First-principles data

In experiments on Gd2O3 (cubic, Ia-3), the band gap is 5.4 eV. At the PBE level, hexagonal gadolinium sesquioxide shows a calculated band gap of 2.9 eV.